Compound	Case	Theory	Remark	Excess specific resistance relative to the clean boundary [fΩ m²]	RA [fΩ m²]	Mean probability of electron backscattering at the interface [%]	Landauer conductance per unit area [×10¹⁵ S/m²]
B-doped Σ7 (321)[-111] symmetric tilt grain boundary of fcc Rh	interstitial, 3.7 solute atoms per nm²	r²SCAN + Landauer transport	this method missed its lab check on pure metals' clean boundaries; may not be converged	-0.023	0.480	52.6	1.096